Computed values

Compound	Space group	Case	Functional	Result
tetragonal Rb2NbBr4I2	I4/mmm	neutral rubidium vacancy defect, supercell size: 36 atoms	r²SCAN	mean outward shift of the defect site's first shell of neighbours 0.021 Å; largest shift of a host atom 0.064 Å
Hf4PtS10	C2/m	sheet, 2 layers	N12-SX	ionization energy 6.81 eV